Computed values

NiCo6In (P4/mmm) / HSE06 hybrid DFT (remark: doubtful: it includes the strain energy of another functional's geometry) / energy of formation: 0.0 eV/atom
Ca2TaPt4Si3 (P-4m2) / r²SCAN+SOC / energy of formation: -0.9 eV/atom